Simulation summary

gaseous Sn(acac)2, name: bis(acetylacetonato)tin | G0W0@ωB97X-D3(BJ)//ωB97X-D3(BJ) (remark: not checked against measurements) | ionisation energy of occupied level 26, counted from the highest, degenerate levels grouped 31.7 eV